First-principles data

At the r²SCAN level, Na3NO4 (space group Cm) (remark: without LO-TO splitting) shows a maximum zone-center phonon frequency (no LO-TO splitting) of 960 cm^-1.

According to r²SCAN, LiLaAu<sub>2</sub>P<sub>2</sub> (space group P-3m1, no. 164) has an intrinsic resistivity at 300 K of 57.6 μΩ-cm.

According to r²SCAN+rVV10, SrY<sub>2</sub>Se<sub>4</sub> (space group P2/m, no. 10) has a highest hole effective mass in any crystal direction of 2.17 m0, a hole density-of-states effective mass of 1.00 m0, a vertical energy spacing from the valence band edge to the next band below of 0.09 eV and a minimum splitting between the top two valence bands near the VBM of 0.04 eV.

According to HSE06, Ba<sub>2</sub>ThMn<sub>2</sub>Sb<sub>4</sub> (space group C2/m, no. 12) has a theoretical smallest direct gap of 0.57 eV.

According to PBE, ScAu2 (space group I4/mmm) (wavelength: 633, thickness: 10) has a metric chroma (C*) of 12, a solar absorptivity of a planar surface of 50 %, a luminous transmittance T<sub>lum</sub> at a film thickness of 10 nm of 22 % and a width of the spectral range with hyperbolic behavior of 0.00 eV.

At the r²SCAN level, AgGaSnSe<sub>4</sub> (space group I-4, no. 82) shows a heat of formation of -0.49 eV atom⁻¹.

According to r²SCAN, Li<sub>7</sub>Lu<sub>2</sub>Ir<sub>3</sub> (space group P4/mmm, no. 123) has a width of the spectral range with hyperbolic behavior of 0.00 eV, a metric chroma (C*) of 12, a perceptual lightness L* of 83, an a* value of 0.00, a CIELAB b* of 12 and a smallest principal value of ħω_p of 3.53 eV.

According to a learned potential, harmonic, on a structure that the potential relaxed and DFT didn't, LiPN<sub>2</sub> (space group I-42d, no. 122) has a MLIP-predicted lowest ω<sub>opt</sub>(Γ) (< 0 if imaginary) of 326 cm^-1, a maximum phonon frequency at Γ from a machine-learned interatomic potential (no NAC) of 1083 cm^-1, a lowest vibrational wavenumber among modes that double the unit cell (machine-learned force field, negative when imaginary) of 145 cm^-1, a largest imaginary phonon frequency from a machine-learning potential (given as negative, 0 if none) of 0 cm^-1, a highest phonon frequency from a machine-learned interatomic potential of 1226 cm^-1 and a mean phonon frequency ⟨ω⟩ (MLIP) of 588 cm^-1.

According to r²SCAN, of the electrons alone, at long wavelengths, BiSeCl (space group Pnma) has an optical anisotropy Δn of 0.518 and a refractive index (RI) of 2.898.

At the r²SCAN, of the electrons alone, at long wavelengths level, Sc2Cr3O12 (space group Pbcn) shows a refractive index (RI) of 1.904 and an optical anisotropy Δn of 0.047.

According to HSE06, CsYZnTe<sub>3</sub> (space group Cmcm, no. 63) has a theoretical smallest direct gap of 2.14 eV.

At the r²SCAN with independent particles and HSE06's gap, at long wavelengths level, HfZrO<sub>2</sub>Se<sub>2</sub> (space group R3m, no. 160) shows an IPA birefringence Δn(0) in the static limit of 0.184 and a n(0) (IPA) of 2.61.